When a Ga atom (bonded to 4 O; 3.86 Å from the defect) at an O vacancy (charge +2; the missing O was bonded to 1 Ga and 3 Zn; nearest metals Ga at 2.1 Å, Zn at 2.7 Å, Zn at 2.8 Å, Zn at 2.9 Å and Ga at 3.2 Å) in amorphous Ga-Zn oxide (Ga:Zn = 1:1) is calculated with LAK on r2SCAN geometries (remark: such values missed their lab check; a learned potential made the glass; includes a lasting rearrangement of the glass), the ⁷¹Ga NMR quadrupolar coupling parameter C_Q is -12.7 MHz. We ran r²SCAN on a Ga atom (neighbours O at 1.90, 1.91, 1.94 and 2.12 Å; H at 1.58 Å; nearest metal Zn at 2.90 Å; 1.58 Å from the defect) at an O vacancy with one H 3.5 Å away (charge -1; as H on metal; the missing O was bonded to 1 In and 2 Ga; the metals nearest to the vacant site are In at 1.5 Å, Ga at 1.7 Å, In at 2.6 Å, Ga at 2.9 Å and Ga at 3.2 Å) in a-InGaZnO (In:Ga:Zn = 1:2:1) (remark: such values missed their lab check; a learned potential made the glass; metals trap two of the electrons, and in HSE06 such forms are almost never as stable as charge +1) and found that its ⁷¹Ga NMR quadrupolar coupling parameter C_Q is -17.5 MHz and its electric field gradient asymmetry parameter is 0.39. When a Ga atom (bonded to 5 O; 3.24 Å from the defect) at an O vacancy with one H 3.9 Å away (charge +1; as H on metal; the missing O was bonded to 3 Ga; the metals nearest to the vacant site are Ga at 1.8 Å, Ga at 2.1 Å, Ga at 2.4 Å, Ga at 2.9 Å and Ga at 3.2 Å) in amorphous Ga-Zn mixed oxide with a molar Ga-to-Zn ratio of 5:1 is calculated with LAK on r2SCAN geometries (remark: such values missed their lab check; a learned potential made the glass), the ⁷¹Ga NMR quadrupolar coupling parameter C_Q is -14.7 MHz. We ran r²SCAN on a Ga atom (bonded to 4 O at 1.82 to 1.88 Å) (the higher in coupling of 2 such) in a-InGaZnO (In:Ga:Zn = 1:4:1) (quenched sample no. 7, free of defects) (remark: such values missed their lab check; a learned potential made the glass) and found that its ⁷¹Ga NMR quadrupolar coupling parameter C_Q is 17.5 MHz and its electric field gradient asymmetry parameter is 0.27.